hydroxylated monoclinic HfO2(-111), with 2.3 terminal OH and 2.3 bridging OH per nm², surface Hf atom (bonded to 6 O and H; 1.6 Å below the adsorbate-free surface's top heavy atom) beside the adsorbed product of the step O-SiH2(NHtBu)* + H2O → O-SiH2(OH)* + tBuNH2 (earlier: SiH2(NHtBu)2 binds at O-H and loses NHtBu as tBuNH2), coverage 0.76 per nm²
functional: r2SCAN ΔSCF on r2SCAN+rVV10 geometries
remark: its lab check passed, but had no case like this; its calibration, in a metal, may not carry over; the product may have lower forms; less sure for a transition metal in a compound
Hf 4f7/2 core ionization energy (relative to the vacuum level of the surface with no adsorbate, calibrated using one experimental peak): 21.34 eV